DFT results

* P21/c Hf₀.₅Zr₀.₅O₂ with 6.25% of the cations replaced by Ce, stress-free, Hf₁₅Zr₁₅Ce₂O₆₄ SQS supercell, one configuration: r2SCAN+rVV10 density (ρ) 7.897 g/cc, effective polar phonon frequency 339 cm^-1